First-principles data

compound  space group  method  result
NaLiAl2Te4  I-4  r2SCAN meta-GGA  density 3.811 g/cm³; mean distance to the nearest neighbour 2.704 Å; lattice constant a 6.759 Å; lattice constant c 11.34 Å; mean distance from the Al site to its 4 nearest neighbours 2.626 Å
AlPtPd2  P4/mmm, tetragonal  r2SCAN meta-GGA  density 12.42 g/cm³; mean distance to the nearest neighbour 2.631 Å; lattice constant a 2.849 Å; lattice constant c 7.163 Å; mean distance from the Pt site to its 12 nearest neighbours 2.842 Å
NaSbS3  Cmc21, orthorhombic  rVV10  density 3.357 g/cm³; mean distance to the nearest neighbour 2.560 Å; lattice constant a 3.675 Å; lattice constant b 16.89 Å; lattice constant c 7.680 Å; mean distance from the Na site to its 5 nearest neighbours 2.892 Å
AlRb3H6  Fm-3m, cubic  r2SCAN meta-GGA  density 2.816 g/cm³; mean distance to the nearest neighbour 2.128 Å; lattice constant a 8.805 Å; mean distance from the Al site to its 6 nearest neighbours 1.765 Å
stannite ZnAg2SiSe4  -  r2SCAN meta-GGA  density 5.373 g/cm³; mean distance to the nearest neighbour 2.408 Å; lattice constant a 5.559 Å; lattice constant c 12.50 Å; mean distance from the Se site to its 4 nearest neighbours 2.518 Å
Ga2ZnCuBa2  P-6m2, hexagonal  r2SCAN meta-GGA  density 5.430 g/cm³; mean distance to the nearest neighbour 2.845 Å; lattice constant a 4.345 Å; lattice constant c 10.16 Å; mean distance from the Ga site to its 3 nearest neighbours 2.508 Å
RuCr3Ta4N4  I4mm, tetragonal  r2SCAN meta-GGA  density 12.76 g/cm³; mean distance to the nearest neighbour 2.101 Å; lattice constant a 4.252 Å; lattice constant c 14.92 Å; mean distance from Cr to its nearest neighbour 2.070 Å; mean distance from Ru to its nearest neighbour 2.088 Å
Zr3Cu2  I4/mmm  r2SCAN meta-GGA  density 7.209 g/cm³; mean distance to the nearest neighbour 2.782 Å; lattice constant a 3.270 Å; lattice constant c 17.26 Å; mean distance from the Zr site to its 14 nearest neighbours 3.181 Å